Computed values

MnPtRh$_3$ (P2$_1$/m, monoclinic) by DFT (PBEsol) (remark: not the ground state; without LO-TO splitting) → top optical phonon 250 cm⁻¹
CHf$_2$N$_2$Nb (I4mm, tetragonal) by DFT (PBEsol) (remark: without LO-TO splitting) → top optical phonon 606 cm⁻¹
In$_2$La$_4$O (I4/mmm, tetragonal) by DFT (PBEsol) (remark: without LO-TO splitting) → top optical phonon 343 cm⁻¹
BiCuZn (Cmcm, orthorhombic) by rVV10 (remark: without LO-TO splitting) → top optical phonon 208 cm⁻¹
InMgPt (F$\bar{4}$3m, cubic) by DFT (PBEsol) (remark: without LO-TO splitting) → top optical phonon 234 cm⁻¹
Au$_6$ScZr$_2$ (C2/m, monoclinic) by DFT (PBEsol) (remark: without LO-TO splitting) → top optical phonon 226 cm⁻¹
Ti3Nb2Ru5 (P4/mmm) by PET-OMat-S (machine-learned potential) (remark: without LO-TO splitting) → top optical phonon 332 cm⁻¹
IrNi$_5$ (P$\bar{6}$2m, hexagonal) by DFT (PBEsol) (remark: without LO-TO splitting) → top optical phonon 285 cm⁻¹
RbSbTe2 (R3m) by PET-MAD-S 1.6 (machine-learned potential) (remark: without LO-TO splitting) → top optical phonon 145 cm⁻¹
HfTaGe (P4/nmm) by PET-MAD-S 1.6 (machine-learned potential) (remark: without LO-TO splitting) → top optical phonon 233 cm⁻¹
Al$_2$Mo$_2$Ti (P4/mbm, tetragonal) by SevenNet-0 (machine-learned potential) (remark: doubtful: it relaxed to a cell whose proportions differ from the given one's by over 8%; without LO-TO splitting) → top optical phonon 445 cm⁻¹
SrSnS2 (P21/m) by DFT (PBEsol) (remark: without LO-TO splitting) → top optical phonon 239 cm⁻¹
Hf$_2$Se$_{10}$V$_2$Zr (C2/m, monoclinic) by rVV10 (remark: without LO-TO splitting) → top optical phonon 245 cm⁻¹
Ba$_2$Cu$_6$P$_3$ (P$\bar{6}$2m, hexagonal) by DFT (PBEsol) (remark: without LO-TO splitting) → top optical phonon 343 cm⁻¹
GaGeMn (I4/mmm, tetragonal) by DFT (PBEsol) (remark: without LO-TO splitting) → top optical phonon 278 cm⁻¹
Co$_4$Pt$_3$ (I4/mmm, tetragonal) by DFT (PBEsol) (remark: without LO-TO splitting) → top optical phonon 276 cm⁻¹